First-principles data

crystal & space group & system & functional & remark & residual resistivity of one spin channel alone (spin parallel to the starting moments) [μΩ cm] & residual resistivity of one spin channel alone (spin antiparallel to the starting moments) [μΩ cm] \\
\hline
tetragonal Ru$_{2}$Al$_{3}$ & I4/mmm & Ru randomly substituted for Al, defect site fraction 6.0/100 overall, 10% on Al sites, FM initial guess, static ions, mean over x, y and z & LDA + Kubo-Greenwood on PBEsol geometries & over 15% unsure, as the sampled cells differ & 360 & 360 \\